With DFT (r2SCAN), we obtain for Ca3Au2Ga4 intermetallic in C2/m, No. 12 a bulk modulus K of 60 GPa.